Simulation summary

According to B3LYP-D4/C-PCM, TS1 for Si-O hydrolysis of Si(OH)2F-OSiH3 (SiO2 cluster model) in water (3 further explicit waters, in pure water, associative path; at this point: Si-O forms) has a Si-O distance (bond to the leaving group) of 1.638 Å, a magnitude of the imaginary frequency of 123 cm-1, a Si-O distance (forming bond) of 2.236 Å and an angle between the forming bond and the bond to the leaving group of 81 degrees. According to HSE06 (relaxed in HSE06), one added water molecule (whole or as two hydroxyls) in amorphous In-Ga oxide (In:Ga = 1:1) (averaged over sites neighbouring voids) (remark: a learned potential made the glass; not checked against measurements, and a related check on crystals missed) has an energy as two hydroxyls less that as the whole molecule of -0.35 eV. At the LAK on r2SCAN geometries level, an H on metal at an O vacancy holding one H (charge +1) in amorphous In-Zn-O with In:Zn = 2:1 (remark: such values missed their lab check, which had only other elements; a learned potential made the glass; some sites include a lasting rearrangement of the glass) shows a size of the quadrupole coupling C_Q of ²H (mean over 6 sites) of 0.063 MHz, a size of the quadrupole coupling C_Q of ²H (lowest of 6 sites) of 0.050 MHz, a size of the quadrupole coupling C_Q of ²H (highest of 6 sites) of 0.069 MHz and a scatter (1σ) of the size of the quadrupole coupling C_Q of ²H (over 6 sites) of 0.007 MHz. According to optB88-vdW//rev-vdW-DF2, atomic H adsorbed on Si-terminated IrSi(011) (axes b < a < c) (simulation cell of 1.57 nm² in the surface plane) (remark: not checked against measurements) has a mean formation energy per adsorbate (0.6 per nm², against H2(g)) of -0.29 eV, a mean formation energy per adsorbate (7.6 per nm², against H2(g)) of -0.44 eV, a mean formation energy per adsorbate (10.2 per nm², against H2(g)) of -0.46 eV, a mean formation energy per adsorbate (12.7 per nm², against H2(g)) of -0.40 eV and a mean formation energy per adsorbate (17.8 per nm², against H2(g)) of -0.26 eV. At the transition-state theory on rev-vdW-DF2//r2SCAN+rVV10 level, H2O adsorbed on a full inhibitor layer of bis(dimethylamino)dimethylsilane (bound by SiMe2(NMe2)2 → SiC6H17N2* + ½ H2; 1.9 per nm²) on bare Ru(0001) (1.57 nm² cell) (remark: r2SCAN+rVV10 missed its lab check on layers' densities and losses; the reference surface relaxed to a lower form) shows a Arrhenius activation energy of molecular desorption (250 °C) of 0.24 eV, a log10 of the rate constant of molecular desorption in s⁻¹ (150 °C) of 12.1, a log10 of the rate constant of molecular desorption in s⁻¹ (250 °C) of 12.6 and a log10 of the rate constant of molecular desorption in s⁻¹ (350 °C) of 13.0. At the ωB97M-V/SMD//B3LYP-D4 level, Si–O bond cleavage in Si(OSiH3)F2-OSiH3 (a cluster model of SiO2) by H3PO4 together with H3O⁺ in aqueous solution (3 more waters included explicitly, 1 mol dm⁻³ etchant with its components already associated, proceeds associatively) (remark: this method missed its lab check) shows a Gibbs energy barrier at 25 °C (largest rise from the reactants or any minimum reached first) of 61.8 kJ/mol and a log10 of the Eyring rate per bond in s⁻¹ (25 °C, 1 mol/L of preassociated etchant) of 2.0. According to HSE06-D3(BJ)//r2SCAN+rVV10, bis(ethylcyclopentadienyl)ruthenium adsorbed on a full inhibitor layer of aniline (bound by aniline + OH* → C6H6N* + H2O; 3.9 per nm²), less one molecule per cell, on amorphous Ta2O5 with 4.7 OH/nm² (lateral cell area: 1.27 nm²) (remark: not checked against measurements; crowded by its periodic images; one patch of a glass that a learned potential made; the slab has a lower form) has a molecular adsorption energy (negative if bound) of -0.80 eV. At the ωB97X-D3(BJ) level, the gas-phase abstraction TiBr4 + H → TiBr3 + HBr shows a Hirshfeld charge on the Ti in the first product of 0.40 e, a H-Br distance (new bond in the second product) of 1.42 Å and a H-Br Mayer bond order (new bond in the second product) of 0.99. At the transition-state theory on r2SCAN+rVV10 level, the reaction O-H* + HfCp2Me2 → O-Hf(C5H5)2Me* + CH4 (HfCp2Me2 = bis(cyclopentadienyl)dimethylhafnium) on amorphous Al2O3 with 7.2 OH/nm² (supercell area 1.11 nm², p_gas = 10 Pa) (remark: this method missed its lab check on sticking probabilities; one patch of a glass that a learned potential made; the slab has a lower form) shows a log10 of the reverse rate constant in s⁻¹ (250 °C) of -8.1 and a log10 of the reaction probability per collision (250 °C) of -0.3. According to DFT (r2SCAN), the (01-12) surface plane of aluminum nitride (AlN) (P63mc) (wurtzite structure, 18.3 Å slab, relaxed in the 1×1 cell, a corrugated cut whose sides interlock by 0.61 Å, with N outermost on both sides, on one of the slab's two faces, for the outermost N atom) (remark: may depend on the slab's thickness) has an outward displacement from the bulk site (the lower of its 2 distinct values) of -0.62 Å, an outward displacement from the bulk site (the higher of its 2 distinct values) of -0.10 Å, a lateral displacement from the bulk site (the lower of its 2 distinct values) of 0.10 Å, a lateral displacement from the bulk site (the higher of its 2 distinct values) of 0.93 Å, a Bader charge (the lower of its 2 distinct values) of -2.33 e and a Bader charge (the higher of its 2 distinct values) of -1.73 e. According to r2SCAN+rVV10, an isolated slab with 8 metal-atom layers built from bulk ferroelectric Pca21 ZrO2 in the (100) orientation (polar axis ∥ c, surface O-to-F exchange (2 F per O) at a coverage of 2 exchanged O per 26 Å² on each face) (remark: not checked against measurements; the k-mesh can miss a band edge) has an electron affinity (from the bulk band edge, mean of both faces) of 5.00 eV. According to DD-PBE0, one N atom replacing one O atom in a-InGaZnO4 (at an O site originally bonded to Ga at 1.88 Å, Zn at 2.06 Å, Ga at 2.15 Å, In at 2.18 Å) (remark: a learned potential made the glass; not checked against measurements, and a related check on crystals missed; a single hole may be bound too weakly; one site in one model; may include the glass's own relaxation) has a transition level below conduction band (0/-1) of 1.39 eV and a transition level above valence band (0/-1) of 1.91 eV. According to DFT (r2SCAN), La_Hf in TiN(111)/o-Hf0.5Zr0.5O2/TiN(111) (O excess of 5.6 nm⁻²) (in orthorhombic Hf0.5Zr0.5O2, 7.7 Å from the outermost electrode plane at interface 1, site coordinated by 7 O, areal density 6.3×10¹³ cm⁻²) (remark: one site in one model; another charge is nearly as low) has a number of Bader electrons that the electrode gains from the defect of -0.38, a Bader charge of the La atom of 2.14 e and a length of the La atom's shortest bond, to O of 2.25 Å. According to r2SCAN+rVV10, TaCl5 adsorbed on a β-Si3N4(0001) surface terminated with 6.0 NH2 nm⁻² and 6.0 NH nm⁻² (molecular adsorption, coverage 0.67 nm⁻²) (remark: a bond of the surface opens) has a net Bader charge on the adsorbate of -0.39 e and a vacuum level shift on adsorption of 2.12 eV. At the hybrid DFT (HSE06) level, substitutional P on the O site in β-gallium oxide (charge 0, spin 1/2, on the O site with 3 Ga at a mean 1.91 Å, about Cs symmetry, nucleus: O with 3 Ga at 1.84 to 1.96 Å, 3.16 Å from the atom with the most spin, mean of 2 alike) (remark: this charge is never the stable one) shows an isotropic ¹⁷O hyperfine coupling a of -18.2 MHz, an axial ¹⁷O hyperfine coupling b (A∥ = a + 2b) of -3.92 MHz, a quadrupole coupling eQVzz/h of ¹⁷O of 6.71 MHz, a field-gradient asymmetry η of 0.03, a net spin on the atom (in its Voronoi cell) of 0.028 electrons and a net s spin on the atom (in its PAW sphere) of 0.002 electrons. At the DFT (PBEsol) level, anatase-type TiO2 containing 2 oxygen vacancies and 4 Ti-site Al for every 12 formula units (a single unstressed quasi-random cell) (remark: the same calculation in r2SCAN+rVV10 missed its lab check; these methods wrongly put other TiO2 phases below rutile) shows an energy relative to the rutile phase of -120.9 meV per formula unit. At the DFT (PBEsol) level, the band of the bend of SiH bonded to two Ge (the higher in wavenumber of 2 such; one mode per cell) at the reacting site after the step H* + H* → H2(g) (with both atoms from the first of two neighbouring top atoms that aren't dimerised (SiH-H and SiH-H); each site atom also has an outer H) on H-covered Ge(001)-2×1, with its top layer of Si (2.6 nm² cell) (remark: not checked against measurements; the product may have lower forms; rough, from few k-points) shows an infrared intensity (per cell, summed over both in-plane directions) of 1000 km/mol. According to DFT (PBEsol), P_Co at the Σ11 (113)[1-10] symmetric tilt grain boundary in CaF2-type CoSi2 (one segregated atom for every 0.94 nm² of boundary) (remark: not checked against measurements; the solute relaxes over 1 Å off that site) has a segregation energy from a substitutional site in bulk CoSi2 (negative if bound) (most stable site) of -0.28 eV. At the transition-state theory on r2SCAN+rVV10 level, the reaction GaCl3(g) + H* → GaCl2* + HCl(g) (exchange with a surface group; the two bonds swap partners) at a surface Ge atom next to Ge on H/Si(001)-(2×1) (2.36 nm² slab cell) (remark: not checked against measurements) shows a log10 of the rate constant of crossing the barrier in s⁻¹ (from the adsorbed state, 800 °C) of 8.3 and a log10 of the rate constant of crossing the barrier in s⁻¹ (from the adsorbed state, 1000 °C) of 9.1. According to rev-vdW-DF2, a stepped Ir(211) slab with one W-for-Ir substitution in its topmost atomic plane (remark: this method missed its lab check on pure metals) has a substitution energy (W taken from solid W, Ir returned to solid Ir) of -0.33 eV and a segregation energy (from the like site 4.6 Å deep, negative if this site is favored) of 0.75 eV. According to r2SCAN ΔSCF on r2SCAN+rVV10 geometries, a Si atom (in F2Si; bonded to 2 F, and to O and Si of the surface) of reacted SiF2 (turned into F2HOSi (with OH from the slab, on Si)) on α-cristobalite SiO2(101) slab with single (Q3) silanols at a coverage of 4.9 nm⁻² (adsorption density 0.61 nm⁻²) (remark: its lab check passed, but had no case like this; other products may be lower) has a core-level Si 2p3/2 binding energy (from the vacuum level of the adsorbate-free surface, calibrated to one measured line) of 108.59 eV, a core-level Si 2p3/2 binding-energy shift (relative to the substrate's own line) of -0.05 eV, an initial-state part of the Si 2p3/2 shift (relative to the substrate's own line) of -0.12 eV and a final-state (screening) part of the Si 2p3/2 shift (relative to the substrate's own line) of 0.07 eV. At the DFT (r2SCAN) level, O trapped at a vacancy of Al in Al3Sc (Pm-3m) (O next to 3 Al and 2 Sc) shows a vibrational energy ħω of O in the fixed host (lowest of three modes) of 35 meV, a vibrational energy ħω of O in the fixed host (middle of three modes) of 44 meV and a vibrational energy ħω of O in the fixed host (highest of three modes) of 54 meV. At the scalar-relativistic r2SCAN level, a free pair of neutral manganese and rhenium atoms (sign convention: + for a positive Re end, state: lowest found) shows a dipole moment (0.3 Å apart) of -0.13 D, a dipole moment (0.35 Å apart) of 0.95 D, a dipole moment (0.4 Å apart) of -2.37 D, a dipole moment (0.45 Å apart) of 0.26 D, a dipole moment (0.5 Å apart) of -1.19 D and a dipole moment (0.6 Å apart) of 0.05 D. According to RPBE on rescaled PBEsol geometries, the step along [011] on the Al-ended (100) surface of RuAl (Pm-3m) (unreconstructed, one layer high, from the vicinal (3 -1 1) surface with terraces 6.3 Å wide, third lowest-energy edge termination in PBEsol at midway chemical potentials, whose least coordinated atom is Al with 7 neighbours, with 1 fewer Al atom per period than the crystal and its terraces would have) (remark: the same calculation in r2SCAN+rVV10 missed its lab check) has a step formation energy per period (chemical potentials midway between the pure elements' limits) of 1997 meV, a step formation energy per length (chemical potentials midway between the pure elements' limits) of 467.6 meV/Å, a step formation energy per period (Ru-rich, at pure Ru's chemical potential) of 1368 meV and a step formation energy per period (Al-rich, at pure Al's chemical potential) of 2627 meV.